At the ωB97M-V//ωB97X-D3(BJ) level, the gas-phase dissociation Ti(MeCp)F3⁻ → Ti(MeCp)F2⁻ + F (remark: not checked against measurements; a ground state's spin is unsure) shows a dissociation energy at 0 K of 5.95 eV.
According to ωB97M-V//ωB97X-D3(BJ), the gas-phase dissociation CuCp(PH3)⁺ → Cu(PH3)⁺ + Cp (remark: not checked against measurements) has a dissociation energy at 0 K of 2.16 eV.
According to ωB97M-V//ωB97X-D3(BJ), the gas-phase dissociation IrMe3⁻ → IrMe2⁻ + CH3 (remark: not checked against measurements; a ground state's spin is unsure) has a dissociation energy at 0 K of 2.33 eV.
At the ωB97M-V//ωB97X-D3(BJ) level, the gas-phase Cl-loss channel [WClBr4]⁺ → [WBr4]⁺ + Cl (remark: not checked against measurements; far from the other functionals) shows a dissociation energy at 0 K of 1.96 eV.
According to ωB97M-V//ωB97X-D3(BJ), the gas-phase dissociation Ge(O)Me2⁻ → GeMe2 + O⁻ (remark: not checked against measurements; a structure keeps a stray imaginary mode) has a dissociation energy at 0 K of 3.85 eV.
At the ωB97M-V//ωB97X-D3(BJ) level, the gas-phase dissociation YCl2(NHMe)⁺ → YCl2⁺ + NHMe (remark: not checked against measurements) shows a dissociation energy at 0 K of 2.26 eV.
According to ωB97M-V//ωB97X-D3(BJ), the fragmentation of gaseous CH<sub>3</sub>CHF⁺ to CH<sub>3</sub>CF⁺ and a neutral H atom (parent molecule: 1-fluoroethyl radical) (remark: not checked against measurements) has a dissociation energy at 0 K of 4.86 eV.
According to ωB97M-V//ωB97X-D3(BJ), the gas-phase dissociation P(tBu)Cl2⁻ → PCl2⁻ + tBu (remark: not checked against measurements) has a dissociation energy at 0 K of 1.88 eV.
At the ωB97M-V//ωB97X-D3(BJ) level, the gas-phase dissociation SiEt⁺ → Si + C2H5⁺ (remark: not checked against measurements) shows a dissociation energy at 0 K of 4.26 eV.
According to ωB97M-V//ωB97X-D3(BJ), the gas-phase dissociation Cu(CO)3⁻ → Cu(CO)2⁻ + CO (remark: not checked against measurements) has a dissociation energy at 0 K of 0.93 eV.
According to ωB97M-V//ωB97X-D3(BJ), the gas-phase dissociation RhCp(thf)⁻ (in loosely held pieces) → Rh(thf) + Cp⁻ (thf: tetrahydrofuran) (remark: not checked against measurements; a ground state's spin is unsure) has a dissociation energy at 0 K of 1.63 eV.
According to ωB97M-V//ωB97X-D3(BJ), the gas-phase dissociation ZrEtCl3⁻ → ZrEtCl2⁻ (rearranged) + Cl (remark: not checked against measurements; a ground state's spin is unsure) has a dissociation energy at 0 K of 5.31 eV.
According to ωB97M-V//ωB97X-D3(BJ), the gas-phase dissociation GeH3(NHMe)⁺ → GeH3⁺ + NHMe (remark: not checked against measurements) has a dissociation energy at 0 K of 2.89 eV.
According to ωB97M-V//ωB97X-D3(BJ), the gas-phase dissociation SbMe3⁺ → SbMe2⁺ + CH3 (remark: not checked against measurements) has a dissociation energy at 0 K of 2.12 eV.
According to ωB97M-V//ωB97X-D3(BJ), the gas-phase dissociation AlMe3(PMe3)⁺ → AlMe2(PMe3) + CH3⁺ (remark: not checked against measurements) has a dissociation energy at 0 K of 5.70 eV.
At the ωB97M-V//ωB97X-D3(BJ) level, the gas-phase dissociation CuH(dmap)⁻ → Cu(dmap) + H⁻ (dmap: 1-dimethylamino-2-propoxo) (remark: not checked against measurements) shows a dissociation energy at 0 K of 3.28 eV.
At the ωB97M-V//ωB97X-D3(BJ) level, the gas-phase reaction GaFI⁻ → GaF + I⁻ (remark: not checked against measurements) shows a dissociation energy at 0 K of 0.80 eV.
According to ωB97M-V//ωB97X-D3(BJ), the gas-phase dissociation HfH(vinyl)3⁻ (rearranged) → Hf(vinyl)3⁻ + H (remark: not checked against measurements) has a dissociation energy at 0 K of 3.35 eV.
At the ωB97M-V//ωB97X-D3(BJ) level, the gas-phase dissociation NEt2⁺ (rearranged) → CH3CH2NCH2⁺ + CH3 (parent molecule: diethylaminyl radical) (remark: not checked against measurements) shows a dissociation energy at 0 K of 4.78 eV.
At the ωB97M-V//ωB97X-D3(BJ) level, gas-phase elimination of the SiH<sub>3</sub>⁻ anion from As(SiH<sub>3</sub>)<sub>2</sub>⁻ to leave As(SiH<sub>3</sub>) (remark: not checked against measurements) shows a dissociation energy at 0 K of 3.40 eV.
According to ωB97M-V//ωB97X-D3(BJ), the gas-phase dissociation AlH2(NMe2)⁻ → AlH(NMe2)⁻ + H (remark: not checked against measurements; the ion is at best metastable) has a dissociation energy at 0 K of 2.45 eV.
At the ωB97M-V//ωB97X-D3(BJ) level, the fragmentation of gaseous MoF(OH)⁺ to Mo(OH)⁺ and a neutral F atom (remark: not checked against measurements) shows a dissociation energy at 0 K of 4.94 eV.
According to ωB97M-V//ωB97X-D3(BJ), removal of a neutral OH fragment from TeO(OH)<sub>2</sub>⁺ in vacuum to leave TeO(OH)⁺ (remark: not checked against measurements) has a dissociation energy at 0 K of 1.96 eV.
At the ωB97M-V//ωB97X-D3(BJ) level, the gas-phase dissociation AlEtCl2⁺ → AlCl2 + C2H5⁺ (remark: not checked against measurements) shows a dissociation energy at 0 K of 1.88 eV.
At the ωB97M-V//ωB97X-D3(BJ) level, the gas-phase fragmentation of ZnF<sub>2</sub>⁺ to F⁺ and neutral ZnF (remark: not checked against measurements) shows a dissociation energy at 0 K of 8.90 eV.
At the ωB97M-V//ωB97X-D3(BJ) level, the gas-phase dissociation SiH2(thf)⁺ → SiH(thf) + H⁺ (thf: tetrahydrofuran) (remark: not checked against measurements) shows a dissociation energy at 0 K of 10.16 eV.
At the ωB97M-V//ωB97X-D3(BJ) level, the gas-phase dissociation AlMe2Br⁻ → AlMe2⁻ + Br (remark: not checked against measurements) shows a dissociation energy at 0 K of 3.98 eV.
According to ωB97M-V//ωB97X-D3(BJ), the fragmentation of gaseous C<sub>4</sub>H<sub>2</sub>⁺ to CHCCC⁺ and a neutral H atom (parent molecule: butadiyne) (remark: not checked against measurements; unsure, as CCSD(T) disagrees) has a dissociation energy at 0 K of 5.53 eV.
According to ωB97M-V//ωB97X-D3(BJ), the gas-phase reaction CCl<sub>2</sub>Br<sub>2</sub>⁻ → CClBr<sub>2</sub> + Cl⁻ (remark: not checked against measurements) has a dissociation energy at 0 K of 0.78 eV.
According to ωB97M-V//ωB97X-D3(BJ), the gas-phase reaction TaF<sub>3</sub>⁻ → TaF<sub>2</sub> + F⁻ (remark: not checked against measurements; a ground state's spin is unsure) has a dissociation energy at 0 K of 4.06 eV.
At the ωB97M-V//ωB97X-D3(BJ) level, the gas-phase dissociation RhCp(NMe3)⁺ → RhCp⁺ + NMe3 (remark: not checked against measurements) shows a dissociation energy at 0 K of 2.17 eV.
At the ωB97M-V//ωB97X-D3(BJ) level, the gas-phase dissociation c-C2H4O⁻ (rearranged) → C2H3O⁻ (SMILES [CH]1CO1) + H (parent molecule: ethylene oxide) (remark: not checked against measurements; the ion is at best metastable) shows a dissociation energy at 0 K of 3.14 eV.